Computed values

Calculations on the reaction O-H* + HfCp2Me2 → O-Hf(C5H5)Me2* + CpH (HfCp2Me2 = bis(cyclopentadienyl)dimethylhafnium) at a full inhibitor layer of aniline (bound by aniline + OH* → C6H6N* + H2O; 4.2 per nm²), less one molecule per cell, on amorphous HfO₂ with 6.7 OH/nm² (1.19 nm² cell) with optB88-vdW//r2SCAN+rVV10 (remark: not checked against measurements; a surface atom is drawn up, over an unknown barrier; an unconfirmed saddle; one patch of a glass that a learned potential made) yield a transition-state energy relative to the separated reactants of 1.51 eV, an activation barrier from the adsorbed state of 2.47 eV and a ΔE_TS, inhibited minus uninhibited surface, each at its best site of 1.60 eV.